the gas-phase protonolysis TS for AlH(CH3)2 + HCl → AlH(CH3)Cl + CH4 (singlet path) was studied in ωB97X-D3(BJ), where its imaginary-mode wavenumber (magnitude) equals 646 1/cm and its sum of Hirshfeld atomic charges Σq over the fragment from reactant 1 equals -0.05 e. the transition state of the gas-phase ligand exchange SiHCl3 + AlH3 → SiH2Cl2 + AlH2Cl (singlet path) was studied in ωB97X-D3(BJ), where its imaginary-mode wavenumber (magnitude) equals 234 1/cm and its sum of Hirshfeld atomic charges Σq over the fragment from reactant 1 equals 0.13 e. Within ωB97X-D3(BJ), the transition state of the gas-phase protolysis Cu(iPr-amd) + N2H4 → Cu(NH2NH) + HiPr-amd (singlet path; HiPr-amd: N,N'-diisopropylacetamidine, iPr-amd: N,N'-diisopropylacetamidinate) is found to have an imaginary-mode wavenumber (magnitude) of 1277 1/cm and a sum of Hirshfeld atomic charges Σq over the fragment from reactant 1 of 0.14 e. Within ωB97X-D3(BJ), the transition state of the gas-phase ligand exchange MoOCl3 + SiH3N(CH3)2 → MoO(N(CH3)2)Cl2 + SiH3Cl (doublet path) is found to have an imaginary-mode wavenumber (magnitude) of 46 1/cm, a sum of Hirshfeld atomic charges Σq over the fragment from reactant 1 of -0.12 e and a net spin population on the first reactant fragment of 0.88. Within ωB97X-D3(BJ), the transition state of the gas-phase oxidative addition Rh(EtCp) + SiH4 → RhH(EtCp)(SiH3) (triplet path, step 2 of 2) is found to have an imaginary-mode wavenumber (magnitude) of 861 1/cm, a sum of Hirshfeld atomic charges Σq over the fragment from reactant 1 of 0.25 e and a net spin population on the first reactant fragment of 1.88. Within ωB97X-D3(BJ), the transition state of the gas-phase reaction HfCp2Cl2 + C6H5OH → Hf(OC6H5)CpCl2 + CpH (singlet path; second reactant: a molecular model of a phenolic hydroxyl; surface modeled: an oxidised carbon mask, or a resist) is found to have an imaginary-mode wavenumber (magnitude) of 1286 1/cm and a sum of Hirshfeld atomic charges Σq over the fragment from reactant 1 of 0.00 e. the transition state of the gas-phase reaction MoOF4 + SiH(NH2)3 → MoH(OSi(NH2)3)F4 (singlet path; second reactant: a molecular model of a hydride on nitride; surface modeled: silicon nitride) was studied in ωB97X-D3(BJ) (remark: another of the model's groups binds in the highest saddle, which may lie too low), where its imaginary-mode wavenumber (magnitude) equals 239 1/cm, its length of the extra molybdenum-nitrogen bond connecting the two reaction partners equals 2.27 Å, its Mayer bond order (MBO) of the additional Mo–N bond linking the reactants equals 0.53, its length of the extra molybdenum-silicon bond connecting the two reaction partners equals 2.65 Å, its Mayer bond order (MBO) of the additional Mo–Si bond linking the reactants equals 0.32 and its sum of Hirshfeld atomic charges Σq over the fragment from reactant 1 equals -0.33 e. the transition state of the gas-phase reaction NH3 + Si(OH)(OSiH3)3 → H2O + Si(NH2)(OSiH3)3 (singlet path; second reactant: a molecular model of a lone silanol; surface modeled: silica) was studied in ωB97X-D3(BJ), where its imaginary-mode wavenumber (magnitude) equals 204 1/cm and its sum of Hirshfeld atomic charges Σq over the fragment from reactant 1 equals 0.40 e.